Task: estimate the DFT-PBEsol result for neutral V_Ga (site 2 of 3) in Ca5Ga3 [Fmmm] (32-atom host supercell) (remark: doubtful: the average over energy may be far from the value at the Fermi level itself, and can even change the other way).
Answer: density of electronic states g(E) within roughly 0.4 eV on either side of the Fermi level 0.854 states/eV per atom

Q: What does DFT-PBEsol give for Nb_Hf (site 2 of 3) in Hf3W3C4Si2 [P3m1] (16.7% Nb doping)?
A: The density of electronic states g(E) within roughly 0.4 eV on either side of the Fermi level is 0.424 states/eV per atom.

Q: What does DFT (r2SCAN) give for a neutral Fe vacancy (next to 8 Fe) in Fe8Co [I4/mmm] (27-atom cell)?
A: The density of electronic states g(E) within roughly 0.4 eV on either side of the Fermi level is 0.619 states/eV per atom, the DOS spin polarization near E_F is -55.91 %, the total spin magnetic moment of the cell is 66.37 μ_B and the highest spin magnetic moment among all atomic sites is 2.965 μ_B.

Task: estimate the mBEEF result for neutral As_i in Ga2AlN2As [Pm] (24-atom host supercell).
Answer: density of electronic states g(E) within roughly 0.4 eV on either side of the Fermi level 0.110 states/eV per atom

Task: estimate the SOGGA11 result for Sc2NiIn [P4/mmm].
Answer: density of electronic states g(E) within roughly 0.4 eV on either side of the Fermi level 0.672 states/eV per atom

Task: estimate the hybrid DFT (HSE06) result for Cu3NiAl4 [P4/mmm].
Answer: density of electronic states g(E) within roughly 0.4 eV on either side of the Fermi level 0.126 states/eV per atom and maximum phonon frequency at Γ (simulation cell) 351.5 1/cm

Q: What does r2SCAN-L give for Ir substituting for Rh (next to 8 Rh and 4 V) in VRh6Ga [P4/mmm] (1 in 24)?
A: The density of electronic states g(E) within roughly 0.4 eV on either side of the Fermi level is 0.883 states/eV per atom.

Task: estimate the DFT-PBEsol result for Y_Ir in rutile-type iridium oxide (site fraction 1/8).
Answer: density of electronic states g(E) within roughly 0.4 eV on either side of the Fermi level 0.514 states/eV per atom

Q: What does HISS give for ScZr4Se8 [R-3m]?
A: The density of electronic states g(E) within roughly 0.4 eV on either side of the Fermi level is 0.319 states/eV per atom.

Task: estimate the SOGGA result for a neutral In vacancy in Ti6In2N [P-3m1] (27-atom cell).
Answer: density of electronic states g(E) within roughly 0.4 eV on either side of the Fermi level 1.270 states/eV per atom

Task: estimate the BEEF-vdW result for Ru3FeGa2 [P4/mmm].
Answer: density of electronic states g(E) within roughly 0.4 eV on either side of the Fermi level 0.782 states/eV per atom and highest spin magnetic moment among all atomic sites 2.431 μ_B

Q: What does WC give for Zn_Pt in Pt3Cu4 [R3] (16.7% Zn doping)?
A: The density of electronic states g(E) within roughly 0.4 eV on either side of the Fermi level is 0.448 states/eV per atom.

Task: estimate the HISS result for ZrNiGe [P4/nmm].
Answer: density of electronic states g(E) within roughly 0.4 eV on either side of the Fermi level 0.311 states/eV per atom

Q: What does DFT (LDA) give for Co5CuAl6 [Cmmm]?
A: The density of electronic states g(E) within roughly 0.4 eV on either side of the Fermi level is 0.566 states/eV per atom and the highest spin magnetic moment among all atomic sites is 0.000 μ_B.

Q: What does TASK give for a neutral In interstitial in Sr8In2P [P-1] (33-atom cell)?
A: The density of electronic states g(E) within roughly 0.4 eV on either side of the Fermi level is 0.631 states/eV per atom.

Q: What does DFT-PBEsol give for Cu2HgSnSeTe3 [Cm]?
A: The density of electronic states g(E) within roughly 0.4 eV on either side of the Fermi level is 0.147 states/eV per atom.

Q: What does DFT (LDA) give for Hf3Zr3VBi2 [P31m]?
A: The density of electronic states g(E) within roughly 0.4 eV on either side of the Fermi level is 0.847 states/eV per atom.

Q: What does HSE12s give for Hf substituting for Mo in Ti2Mo2Rh [I4/mmm] (1 in 10)?
A: The density of electronic states g(E) within roughly 0.4 eV on either side of the Fermi level is 0.404 states/eV per atom.

Task: estimate the DFT (r2SCAN) result for Ca3Mg3Pd5AuGa6 [P31m] (distant dopant pair).
Answer: density of electronic states g(E) within roughly 0.4 eV on either side of the Fermi level 0.377 states/eV per atom and pair association energy (negative favors association) -0.010 eV

Q: What does hybrid DFT (HSE06) give for neutral V_Sn in YAu4Sn [P4/mmm] (24-atom host supercell)?
A: The density of electronic states g(E) within roughly 0.4 eV on either side of the Fermi level is 0.336 states/eV per atom.

Task: estimate the HSEsol result for a neutral Ni interstitial in NiCuTe [F-43m] (24-atom cell).
Answer: density of electronic states g(E) within roughly 0.4 eV on either side of the Fermi level 0.382 states/eV per atom

Q: What does HSEsol give for neutral V_Ge in Mn4FeGe3 [P-31m] (32-atom host supercell)?
A: The density of electronic states g(E) within roughly 0.4 eV on either side of the Fermi level is 0.316 states/eV per atom, the DOS spin polarization near E_F is -25.78 %, the total spin magnetic moment of the cell is 68 μ_B and the highest spin magnetic moment among all atomic sites is 4.060 μ_B.

Q: What does vdW-DF-cx give for HfZrAu10Ag4 [Cmmm]?
A: The density of electronic states g(E) within roughly 0.4 eV on either side of the Fermi level is 0.366 states/eV per atom.

Task: estimate the OFR2 result for ordered HfSe1.25Te0.75 [P3m1] (remark: doubtful: the average over energy may be far from the value at the Fermi level itself, and can even change the other way).
Answer: density of electronic states g(E) within roughly 0.4 eV on either side of the Fermi level 0.197 states/eV per atom